Computed values

Crystal & Space group & Case & Functional & Remark & Result \\
\hline
MnPdGa2 & P4/mmm & - & MACE-MPA-0 (machine-learned potential) & not the ground state & formation energy -0.3 eV per atom \\
chlorogermane & Cmc21, #36 & at 4 GPa & rev-vdW-DF2 & - & mean electron effective mass 0.45 electron masses \\
Pd5Au & P4/mmm, #123 & - & PBEsol & - & density of states within about 0.2 eV of the Fermi level 1.781 states/eV per atom \\
C12O12Ru4S4 & I-43m, #217 & at 1.5 GPa & GW (G0W0@PBE) & - & calculated smallest direct gap 4.266 eV \\